| crystal | space group | system | expt. | functional | formation enthalpy [eV per atom] |
|---|---|---|---|---|---|
| tetragonal Ru2Sb2TaZr | I-42d | - | - | GGA-PBE | -0.46 |
| WIrBeB3 | Pmc21 | - | - | r²SCAN | -0.20 |
| orthorhombic AlF2H | Ima2 | - | - | GGA-PBE | -2.32 |
| orthorhombic AsCoV | Pnma | no spin | - | GGA-PBE | -0.41 |
| monoclinic NbO7Tb2Tm | Cm | - | - | GGA-PBE | -3.34 |
| monoclinic AsNaSe2 | C2/c | - | - | r²SCAN | -0.64 |
| orthorhombic BaMnO2 | Ima2 | - | - | r²SCAN | -2.25 |
| cubic Cu3Sb4Sm3 | I-43d | - | - | GGA-PBE | -0.76 |
| orthorhombic Li2O2Zn | I212121 | - | - | r²SCAN | -1.82 |
| orthorhombic FeMnSe2 | Pna21 | - | - | r2SCAN+rVV10 | -0.57 |
| orthorhombic HfSiTa | Pnma | - | - | GGA-PBE | -0.69 |
| monoclinic Al2Mg7O10 | C2/m | - | - | r2SCANh | -3.04 |
| LaPdGe | I41md | - | - | r²SCAN | -1.01 |
| Cs3In6Cl | Pm-3m | - | - | r²SCAN | -0.59 |
| Cd2AsCl2 | P21/c | - | - | r2SCAN+rVV10 | -0.91 |
| trigonal FeNi2Sn2 | P3m1 | - | - | r²SCAN | -0.04 |
| BaIr2B2 | I4/mmm | - | - | r²SCAN | -0.60 |
| orthorhombic GeOSe2Sr | P212121 | - | - | HSE06+D3 | -1.54 |
| CaMn2Al2 | Immm | - | - | r²SCAN | -0.13 |
| Sr2FeTaO6 | P4/mmm | - | - | r2SCAN+U | -2.97 |
| hexagonal AsGe3La5 | P63/mcm | - | - | r²SCAN | -1.04 |
| triclinic AsF6Li3 | P-1 | - | - | r²SCAN | -2.77 |
| cubic barium iodate (Ba(IO3)2) | Pa-3 | - | Ba(IO3)2 (C2/c): formation enthalpy -1027 kJ/mol, or -1.183 eV/atom (298 K) | HSEsol | -0.98 |
| tetragonal Co2O6Te | P42/mnm | - | - | r2SCAN+U+rVV10 | -1.18 |
| MnO2 | C2/m | - | MnO2 (phase not stated): formation enthalpy -520 kJ/mol (298 K) | GGA-PBE | -1.66 |
| orthorhombic cadmium carbonate (CdCO3) | Pnma | - | CdCO3 (trigonal, R-3c): formation enthalpy -754 kJ/mol | r²SCAN | -1.47 |
| hexagonal Al9Co2La | P6/mmm | - | - | r²SCAN | -0.42 |
| Cs3Cu8Se8 | Cm | no spin | - | r2SCAN+rVV10 | -0.53 |
| monoclinic Br11Cs7Mn2 | C2/m | - | - | r2SCAN+rVV10 | -1.78 |
| Ba2Hf3O8 | Cmmm | - | - | r2SCANh | -3.65 |
| tetragonal O4Si | I41/amd | - | - | r²SCAN | -1.10 |
| hexagonal CFe2Si3Ta3 | P63/mcm | - | - | GGA-PBE | -0.49 |